Simulation summary

[MACE-MPA-0 (machine-learned potential)] Al₃Cu₄Rh (space group P3m1, no. 156): bulk modulus = 120 GPa